DFT results

compound  space group  functional  remark  top zone-centre optical mode [1/cm]
AlGaAsSb  No. 160  SevenNet-0 (machine-learned potential)  without LO-TO splitting  309
intermetallic RuCuAl4  No. 166  PET-OMat-S (machine-learned potential)  without LO-TO splitting  306
iron cobalt nitride FeCoN  No. 31  PET-OMat-S (machine-learned potential)  without LO-TO splitting  561
FeRu  P4/mmm  MACE-MPA-0 (machine-learned potential)  without LO-TO splitting  159